We ran DFT-r2SCAN on AgTh2Nb3O12 [C2/c] and found that its shear modulus is 41 GPa and its E is 109 GPa. We ran DFT-r2SCAN on hexagonal Laves phase Mg$_2$Ir$_3$Si and found that its D$_{calc}$ is 11.78 g/cm³, its energy above the convex hull of competing phases is 48 meV atom⁻¹, its cohesive energy (E$_{coh}$) is 5.47 eV per atom and its electronic DOS g(E$_F$) is 0.61 per eV per atom. When Cs$_7$CaTe$_5$F$_{23}$ [P$\bar{1}$] is calculated with r2SCAN+rVV10, the bulk modulus K is 14 GPa. When the (001) Ba$_9$Ca$_3$La$_4$Fe$_8$O$_{30}$ surface [P1] is calculated with r2SCAN+U, the surface energy γ is 1.06 J/m². When PbTiO$_4$ [C2/c] is calculated with r2SCAN+rVV10, the bulk modulus K is 167 GPa. We ran DFT-r2SCAN on a neutral Mn vacancy (VMn) in MnFe$_2$NiAl$_4$ [R$\bar{3}$m] and found that its net magnetic moment of the vacancy supercell relative to the pristine supercell is 3.04 μ_B. When CaCoZr$_2$O$_6$ [R$\bar{3}$] is calculated with DFT-r2SCAN, the bulk modulus K is 152 GPa. When Rh$_2$InGe$_2$ [P$\bar{3}$m1] is calculated with DFT-PBEsol, the shear modulus is 45 GPa and the E is 121 GPa.